First-principles data

orthorhombic Hf5Ru6Ga (Immm, No. 71) / r2SCAN / Hf 5d electron count per atom (filled states) 2.8 / band center ε_5d − EF of occupied Hf states -2.75 eV / Ru 4d electron count per atom (filled states) 7.4 / band center ε_4d − EF of occupied Ru states -2.40 eV / Ga 4s electron count per atom (filled states) 1.1 / band center ε_4s − EF of occupied Ga states -7.12 eV
cubic Y4Mn7Ge6 (Im-3m, No. 229) / r2SCAN / Ge 4p electron count per atom (filled states) 3.3 / band center ε_4p − EF of occupied Ge states -3.11 eV
monoclinic Ac3MnGa2O9 (C2/m, No. 12) / r2SCAN+U / Ac 6d electron count per atom (filled states) 1.0 / mean energy of the filled actinium 6d states measured from the valence band edge -4.10 eV / Ac 5f electron count per atom (filled states) 0.4 / mean energy of the filled actinium 5f states measured from the valence band edge -3.79 eV / O 2p electron count per atom (filled states) 4.9 / mean energy of the filled oxygen 2p states measured from the valence band edge -3.65 eV
orthorhombic RbH3Te (Pnnm, No. 58) / r2SCAN / Rb 4p electron count per atom (filled states) 6.0 / mean energy of the filled rubidium 4p states measured from the valence band edge -11.71 eV / H 1s electron count per atom (filled states) 1.0 / mean energy of the filled hydrogen 1s states measured from the valence band edge -7.12 eV / Te 5s electron count per atom (filled states) 1.9 / mean energy of the filled tellurium 5s states measured from the valence band edge -10.10 eV
monoclinic Ta4CTe5 (C2/m, No. 12) / r2SCAN / Ta 5d electron count per atom (filled states) 4.0 / band center ε_5d − EF of occupied Ta states -3.29 eV / C 2p electron count per atom (filled states) 3.3 / band center ε_2p − EF of occupied C states -5.25 eV / Te 5s electron count per atom (filled states) 1.8 / band center ε_5s − EF of occupied Te states -11.70 eV
orthorhombic Li2CdCl4 (Imma, No. 74) / r2SCAN / Cd 4d electron count per atom (filled states) 10 / mean energy of the filled cadmium 4d states measured from the valence band edge -6.43 eV / Cl 3p electron count per atom (filled states) 5.7 / mean energy of the filled chlorine 3p states measured from the valence band edge -1.36 eV
Sr3In8 (Immm) / r2SCAN / In 5s electron count per atom (filled states) 1.1 / band center ε_5s − EF of occupied In states -5.89 eV / In 5p electron count per atom (filled states) 2.4 / band center ε_5p − EF of occupied In states -2.53 eV
monoclinic Ca2Au2ZnIn3 (Cm, No. 8) / r2SCAN / Au 5d electron count per atom (filled states) 9.7 / band center ε_5d − EF of occupied Au states -5.04 eV / Zn 3d electron count per atom (filled states) 10 / band center ε_3d − EF of occupied Zn states -7.41 eV / In 5s electron count per atom (filled states) 1.4 / band center ε_5s − EF of occupied In states -5.69 eV
orthorhombic CaRhZn (Imma, No. 74) / r2SCAN / Rh 4d electron count per atom (filled states) 8.9 / band center ε_4d − EF of occupied Rh states -1.96 eV / Zn 3d electron count per atom (filled states) 10 / band center ε_3d − EF of occupied Zn states -7.26 eV
tetragonal BaGa3Ge (I4mm, No. 107) / r2SCAN / Ge 4s electron count per atom (filled states) 1.3 / band center ε_4s − EF of occupied Ge states -8.89 eV / Ge 4p electron count per atom (filled states) 3.0 / band center ε_4p − EF of occupied Ge states -3.41 eV
rhombohedral Ba6RhPdAu2 (R3, No. 146) / r2SCAN / Au 5d electron count per atom (filled states) 9.9 / band center ε_5d − EF of occupied Au states -4.73 eV
tetragonal LaRhAl3 (I4mm, No. 107) / r2SCAN / Al 3p electron count per atom (filled states) 2.1 / band center ε_3p − EF of occupied Al states -2.81 eV